r2SCAN shifted to the HSE06 gap run on LaEuCuO₄ (space group I4mm, #107) finished: refractive index at long wavelengths = 2.28, electronic permittivity = 5.22, refractive index at 589 nm = 2.44, birefringence at long wavelengths = 0.376, birefringence at 589 nm = 0.520, onset of direct absorption at 1 per μm = 2.79 eV
r2SCAN+rVV10 shifted to the HSE06 gap run on Cs₂Mg₂Te₃ (space group C2/m, #12) finished: refractive index at long wavelengths = 2.15, electronic permittivity = 4.63, refractive index at 589 nm = 2.28, birefringence at long wavelengths = 0.014, birefringence at 589 nm = 0.025, onset of direct absorption at 1 per μm = 3.27 eV
r2SCAN+U shifted to the HSE06 gap run on Ra₂CoF₆ (space group I4/mmm, #139) finished: refractive index at long wavelengths = 1.60, electronic permittivity = 2.56, refractive index at 589 nm = 1.61, birefringence at long wavelengths = 0.002, birefringence at 589 nm = 0.002, Abbe number = 83
r2SCAN+U shifted to the HSE06 gap run on Li2NiNpO6 (space group P1) finished: refractive index at long wavelengths = 2.63, electronic permittivity = 6.91, refractive index at 589 nm = 3.27, birefringence at long wavelengths = 0.351, birefringence at 589 nm = 0.957, onset of direct absorption at 1 per μm = 1.87 eV